r²SCAN run on self-trapped holes (a peroxide at charge +2) in amorphous In-Ga oxide (In:Ga = 1:5), Fermi level at the conduction band minimum, against the perfect film (remark: a learned potential made the glass; not checked against measurements, and a related check on crystals missed) finished: SD over sites of ΔHf at EF = EV, q = +2 = 0.32 eV
DD-r2SCAN run on monoclinic ZrO2 (P21/c), La on Zr's site next to N on O's site, in its lowest form at each charge (remark: the supercell may bias an open shell's anisotropy; not checked against measurements) finished: lowest eigenvalue of the elastic dipole tensor in charge state +1, with the Fermi level at the VBM (positive for lattice expansion) = 14.0 eV, intermediate principal component of the defect elastic dipole in charge state +1, Fermi energy at the valence-band maximum, positive for a defect that expands the host = 22.6 eV, maximum eigenvalue of the elastic dipole tensor Pij for q = +1 and EF = E_VBM (positive = expansive) = 28.9 eV
HSE06 ΔSCF on r2SCAN geometries run on amorphous InGaZnO_x (In/Ga/Zn molar ratio 3/1/1), In atom (with a share of the trapped electrons; neighbours O at 2.08, 2.26 and 2.45 Å; H at 2.03 Å; nearest metal Ga at 2.71 Å; 1.5 Å from the defect) at an O vacancy with one H 2.7 Å away (charge -1; as H on metal; the missing O was bonded to 2 In and 1 Ga; the metals nearest to the vacant site are In at 1.5 Å, Ga at 1.7 Å, In at 2.9 Å, Zn at 3.2 Å and In at 3.3 Å) (remark: not checked against measurements; a learned potential made the glass; metals trap two of the electrons, and in HSE06 such forms are almost never as stable as charge +1; includes a lasting rearrangement of the glass; without the cell's charged background, about 0.2 eV higher per unit of positive charge) finished: ΔEB(In 3d) with respect to the pristine-film In average = -0.10 eV
r2SCAN+rVV10 run on one HF molecule + free-standing holey graphene (ten-atom vacancy of two fused rings, 8 rim atoms each decorated with a single H), saddle-point configuration for penetration finished: aperture widening (avg. in-plane shift of nearest atoms away from guest) = 0.08 Å